DFT results

Within DFT (r2SCAN), Y6NiAl2 in P-62m is found to have a relative change in magnetic moment per unit volumetric strain, (dM/M)/(dV/V) of 0.15 and a bulk modulus under hydrostatic loading of 56.8 GPa. Within DFT (r2SCAN), VMn4Co10Si5 in R-3m is found to have a relative change in magnetic moment per unit volumetric strain, (dM/M)/(dV/V) of 0.28 and a bulk modulus under hydrostatic loading of 233 GPa. Within DFT (r2SCAN), NiRhPt2 in P4/mmm is found to have a relative change in magnetic moment per unit volumetric strain, (dM/M)/(dV/V) of 1.89 and a bulk modulus under hydrostatic loading of 241 GPa. Within DFT (r2SCAN), FeNi2Pt in P4/mmm is found to have a relative change in magnetic moment per unit volumetric strain, (dM/M)/(dV/V) of 0.41 and a bulk modulus under hydrostatic loading of 220 GPa. SrCa3Zn in Cm was studied in DFT (r2SCAN), where its relative change in magnetic moment per unit volumetric strain, (dM/M)/(dV/V) equals -0.39 and its bulk modulus under hydrostatic loading equals 19.2 GPa. Within DFT (r2SCAN), Ta2Co2Rh in P4/mbm is found to have a relative change in magnetic moment per unit volumetric strain, (dM/M)/(dV/V) of 7.11 and a bulk modulus under hydrostatic loading of 239 GPa. Within DFT (r2SCAN), La3Ag2In4 in C2/m is found to have a relative change in magnetic moment per unit volumetric strain, (dM/M)/(dV/V) of -0.02 and a bulk modulus under hydrostatic loading of 57.0 GPa. Within r²SCAN+rVV10, Ni5GeTe2 in I4/mmm is found to have a relative change in magnetic moment per unit volumetric strain, (dM/M)/(dV/V) of 5.01 and a bulk modulus under hydrostatic loading of 48.7 GPa.